Computed values

Calculations on the gas-phase ion-pair formation e⁻ + MoMeF2 → MoMeF⁺ + F⁻ + e⁻ with B2GP-PLYP-D3(BJ)//ωB97X-D3(BJ) (remark: not checked against measurements) yield a thermochemical reaction threshold ΔE(0 K) of 10.10 eV. With PBEsol ΔSCF on r2SCAN+rVV10 geometries, we obtain for a Cl atom (in C3H7ClSi; bonded to Si, and to Ru of the surface) of reacted Si(nPr)Cl3 (split into C3H7ClSi (on O and Ru) and 2 × Cl (on Ru)) on Ru(0001) with a quarter monolayer of atomic oxygen adsorbed at hcp hollows in a (2×2) arrangement (coverage 0.99 per nm²) (remark: its lab check passed, but had no case like this; other products may be lower) a Cl 2p3/2 core-level binding energy (CLBE, Fermi-level reference, aligned to one measured peak) of 198.77 eV.